First-principles data

Compound  Symmetry  Case  Theory  ΔE_sub [eV]
Ti6TaVC4  Cm  Hf substituting for Ti (site 4 of 4), 1 in 12  r²SCAN  0.23